AlCs$_3$O$_3$ [P2$_1$/c, #14] by r2SCAN+rVV10 => D$_{calc}$ 4.92 g/cm3, energy relative to competing phases -5 meV atom⁻¹, cohesive energy E$_c$ 4.25 eV/atom
Pt$_3$ThB [P4mm, #99] by Ziman's formula (on r2SCAN's electron-phonon coupling, with PBEsol's spin-orbit correction) => phonon-limited TCR at room temperature (r2SCAN, including any SOC correction) 0.371 % per K
Sn$_3$Zr$_5$ [P6$_3$/mcm, #193], wavelength: 1550, thickness: 10 by GGA-PBEsol => minimum plasma frequency over polarization directions 2.07 eV, intermediate-to-maximum principal plasma frequency ratio 0.67, reflectance at 1550 nm 60 %, −Re(ε)/Im(ε) at a wavelength of 1550 nm 0.00, perceptual lightness L* 78, color coordinate a* 0.00
Sr3CoN3 [P63/m] by r²SCAN => D$_{calc}$ 4.56 g/cm3, energy relative to competing phases -2 meV atom⁻¹, cohesive energy E$_c$ 4.20 eV/atom
Bi$_2$Pu [Cmcm, #63] by r2SCAN+rVV10, for the best-conducting or the mean polarisation => energy of the first plasmon for the polarisation of highest conductivity or averaged over polarisations 14.64 eV
Nb$_2$Ni$_4$O$_9$ [P$\bar{3}$c1, #165], temperature: 300, grain: 20 by GGA-PBEsol (remark: without scattering by spins) => κ$_L$ in the highest-conductivity direction (BTE, PBEsol, 300 K) 6.01 W/(m K), PBEsol-BTE mean phonon thermal conductivity at room temperature neglecting phonon-isotope scattering 5.68 W/(m K), lattice thermal conductivity along the a axis at room temperature from the Boltzmann transport equation with the PBEsol functional 6.01 W/(m K), b-axis lattice thermal conductivity κ$_{lat}$ at room temperature (PBEsol, phonon BTE) 6.01 W/(m K), PBEsol phonon thermal conductivity in the c direction at room temperature from the Boltzmann transport equation 4.80 W/(m K)
Zn$_2$Ca$_2$Si$_3$ [Cmcm, #63] by isotropic Eliashberg theory in r2SCAN => r2SCAN-based isotropic Migdal–Eliashberg critical temperature corrected for spin-orbit interaction where applicable 0.4 K
GaS [R3m] by r2SCAN+D4 => total magnetic moment per atom 0.00 μ_B/atom
Sr$_3$BaO$_4$ [Pm$\bar{3}$m, #221] by HSE => theoretical minimum direct band gap 3.93 eV, theoretical E$_g$ (with SOC) 3.81 eV
SnMgNa$_2$S$_4$ [I$\bar{4}$, #82] by HSE => BTE-calculated κ$_{latt}$ in the direction of easiest heat flow at room temperature (DFT-HSE06) 2.56 W/(m K)
GaCdCuS$_3$ [Cm, #8] by r2SCAN+rVV10 => total magnetic moment per atom 0.00 μ_B/atom
SrNb4O6 [P4/mmm] by r²SCAN => root-mean-square Fermi speed ⟨v_F²⟩^(1/2) 4.73 10⁵ m/s